Simulation summary

Compound  Space group  Method  Magnetic moment [μ_B/atom]
CsPH2  P21  r²SCAN  0.0